Simulation summary

DFT (PBEsol) predicts that Li2Ga (Cmcm, orthorhombic) has an electronic DOS in a window of about ±0.4 eV centered on the Fermi energy of 0.244 states/eV per atom.
DFT (PBEsol) predicts that TiNbO4 (Cmmm, orthorhombic) has an electronic DOS in a window of about ±0.2 eV centered on the Fermi energy of 0.573 states/eV per atom.
DFT (PBE) predicts that bismuth substituting for silicon (Bi(Si)) (site 1 of 3) in Si4GeSn3 (P2, monoclinic) (doped with 25% bismuth) has an electronic DOS in a window of about ±0.4 eV centered on the Fermi energy of 0.222 states/eV per atom.
DFT (PBE) predicts that silicon substituting for aluminum (Si(Al)) (next to 1 N) in GaAl3N3P (P3m1, trigonal) (1 out of 12) has an electronic DOS in a window of about ±0.4 eV centered on the Fermi energy of 0.086 states/eV per atom.